SevenNet-l3i5 (machine-learned potential) gives MnFePt3Ni3 (space group P4mm) a bulk modulus B of 268 GPa. In the lab, SiC (P63mc) shows a band gap of 3.03 eV (6H, 300 K). HSE06@PBE gives 6H-SiC (space group P63mc) a calculated E_gap of 2.97 eV. HSE03 predicts that orthorhombic AsGa2In3N4 (space group Imm2) has a calculated E_gap of 0.00 eV. HSE06 predicts that tetragonal potassium mercury titanium telluride K2HgTiTe4 (space group I-42m) (ε_biax = -4.5% in the (001) plane) has a calculated E_gap of 1.77 eV. GW (G0W0@LDA) predicts that trigonal Al2AsGaP2 (space group P3m1) has a calculated lowest direct band-gap energy E_dir of 2.115 eV. PET-OMat-S (machine-learned potential) gives rhombohedral Ta-Ni-Al compound Ta3Ni8Al (space group R3m) an arithmetic mean of the Voigt and Reuss shear moduli of 84.81 GPa, a Hill-averaged Young's modulus of 224.5 GPa, a C11 of 336.1 GPa, a C12 of 156.1 GPa, a C13 of 144.4 GPa and a C33 of 348.2 GPa. PBE gives rhombohedral KN2O8Sb (space group R-3) a calculated lowest direct band-gap energy E_dir of 2.401 eV. rVV10 gives trigonal Ge2InSbTe5 (space group P3m1) (uniaxial [1-100] strain of -3%) (remark: doubtful) an electronic density of states near the Fermi level (within about 0.2 eV) of 0.325 states/eV per atom.